{"compound": "orthorhombic BaPtSi", "space_group": "Cmce", "method": "DFT (r2SCAN)", "net magnetic moment μ [μB per atom]": 0.0}
{"compound": "orthorhombic ScSe3", "space_group": "Cmcm", "method": "rev-vdW-DF2", "net magnetic moment μ [μB per atom]": 0.0}
{"compound": "trigonal Bi2In13Se21", "space_group": "P-3", "method": "r²SCAN+rVV10", "net magnetic moment μ [μB per atom]": 0.0}
{"compound": "rhombohedral C2Nb2Zr", "space_group": "R-3m", "method": "DFT (r2SCAN)", "net magnetic moment μ [μB per atom]": 0.0}
{"compound": "tetragonal HgN7Sc7", "space_group": "P4/mmm", "method": "DFT (r2SCAN)", "net magnetic moment μ [μB per atom]": 0.0}
{"compound": "Nb11MnSi24", "space_group": "C222", "method": "DFT-PBEsol", "net magnetic moment μ [μB per atom]": 0.0}
{"compound": "LiSr2Mg2ScN4", "space_group": "P21/m", "method": "DFT (r2SCAN)", "net magnetic moment μ [μB per atom]": 0.0}
{"compound": "orthorhombic HfSeSi3Ti", "space_group": "Cmcm", "method": "DFT (r2SCAN)", "net magnetic moment μ [μB per atom]": 0.0}
{"compound": "trigonal C2Hg2NTi4", "space_group": "P-3m1", "method": "DFT (r2SCAN)", "net magnetic moment μ [μB per atom]": 0.0}
{"compound": "tetragonal Ba2CsH7Na2", "space_group": "I4/mmm", "method": "HSEsol", "net magnetic moment μ [μB per atom]": 0.0}
{"compound": "Zr3Ge2AsSeS2", "space_group": "Pmmn", "method": "DFT (r2SCAN)", "net magnetic moment μ [μB per atom]": 0.0}
{"compound": "orthorhombic NiScSi4Te2Zr", "space_group": "Cmmm", "method": "DFT (r2SCAN)", "net magnetic moment μ [μB per atom]": 0.0}
{"compound": "trigonal Mg9Si2Te12", "space_group": "P-31m", "method": "r²SCAN+rVV10", "net magnetic moment μ [μB per atom]": 0.0}
{"compound": "tetragonal Ga3LiNi8O16", "space_group": "P-4m2", "method": "DFT (r2SCAN)", "remark": "the magnetic order is undecided", "net magnetic moment μ [μB per atom]": 0.1}
{"compound": "monoclinic BiCs4Li3MgTe3", "space_group": "C2/m", "method": "HSE06+D3", "net magnetic moment μ [μB per atom]": 0.0}
{"compound": "monoclinic C6CeTh2", "space_group": "C2/c", "method": "DFT (r2SCAN)", "remark": "the magnetic order is undecided", "net magnetic moment μ [μB per atom]": 0.1}